First-principles data

Task: estimate the MACE-MPA-0 (machine-learned potential) result for ordered Hf₀.₅Ti₀.₅FeH in Amm2.
Answer: lowest optical phonon frequency at Γ (imaginary shown as negative) 97.58 cm⁻¹

Task: estimate the DFT-PBE result for ordered WS₁.₇₅Se₀.₂₅ in Cm (remark: doubtful).
Answer: electron effective mass 0.49 m₀

Task: estimate the vdW-DF-C09 result for NaBaZrBiO₆ in F4̄3m (-0.5% biaxial strain in the (001) plane) (remark: doubtful).
Answer: electron effective mass 0.34 m₀

Task: estimate the WC result for a free-standing 2D crystal of ordered W₀.₅Mo₀.₅Se₂ (remark: doubtful).
Answer: electron effective mass 0.49 m₀

Task: estimate the DFT-r2SCAN result for HfNbW2Mo4 in P4/mmm.
Answer: lattice parameter along the a axis 4.530 angstrom, cell length c 6.415 angstrom, D_calc 12.91 g/cm³ and average nearest-neighbor distance ⟨d_NN⟩ 2.768 angstrom

Q: What does DFT-PBEsol give for ordered PtGe₀.₂₅Si₀.₇₅ in R3m (remark: doubtful: it includes the strain energy of another functional's geometry)?
A: The enthalpy of formation is -0.52 eV per atom.

Task: estimate the MACE-MPA-0 (machine-learned potential) result for InAlO3 in Imma.
Answer: lowest optical phonon frequency at Γ (imaginary shown as negative) 40.77 cm⁻¹

Task: estimate the DFT (LDA) result for ordered MoSe₁.₂₅S₀.₇₅ in Cm (+1% uniaxial strain along [010]).
Answer: theoretical direct gap E_g,dir 1.388 eV

Task: estimate the rev-vdW-DF2 result for FeCoSeTe in Pmm2 (-0.75% biaxial strain in the (001) plane).
Answer: first-shell Te bond distance (max.) 2.470 angstrom and ε_⊥ (normal to the (001) plane) 0.679 %

Task: estimate the DFT-r2SCAN result for Y₂Sc₂InGa₂N₇ in Imm2 (+2% biaxial strain in the (010) plane).
Answer: theoretical direct gap E_g,dir 1.429 eV

Task: estimate the rev-vdW-DF2 result for GaAl₂BN₄ in P3m1.
Answer: lattice parameter along the a axis 3.037 angstrom, cell length c 14.09 angstrom, D_calc 2.812 g/cm³ and average nearest-neighbor distance ⟨d_NN⟩ 1.753 angstrom

Task: estimate the DFT-PBE result for ordered Cd₀.₅Zn₀.₅Te in R3m (at 1 GPa).
Answer: (V − V_0)/V_0 -2.433 %

Task: estimate the DFT-r2SCAN result for ordered SrHf₀.₅Ti₀.₅O₃ in Amm2 (-2.4% biaxial strain in the (010) plane) (remark: doubtful).
Answer: electron effective mass 1.47 m₀

Task: estimate the PBE+D3(BJ) result for AlCl₃ in C2/m.
Answer: electron effective mass 1.10 m₀

Q: What does vdW-DF-cx give for AuBNBr in P3m1?
A: The average band velocity magnitude at E_F is 2.004 10⁵ m/s.

Q: What does DFT-PBE give for BaSrHf2O6 in P4/mmm (+1% uniaxial strain along [110]) (remark: doubtful: the cells may differ in a second way, such as a distortion that only some of them made, so their differences needn't come from the stated change)?
A: The lattice parameter along the a axis is 5.920 angstrom, the cell length c is 4.180 angstrom, the D_calc is 7.685 g/cm³, the average nearest-neighbor distance ⟨d_NN⟩ is 2.238 angstrom, the smallest first-neighbour distance of strontium is 2.784 angstrom and the first-shell Sr bond distance (max.) is 3.110 angstrom.